Simulation summary

We ran r2SCAN on the (331) surface of NaFeAlH6 (F-43m, No. 216) (NSP calculation) (remark: may be polar) and found that its surface energy is 0.7 J/m2. When SrMnGa2O6 (P21/c, No. 14) is calculated with r2SCAN+U (remark: the magnetic order is undecided), the net magnetic moment is 0.0 μB/atom.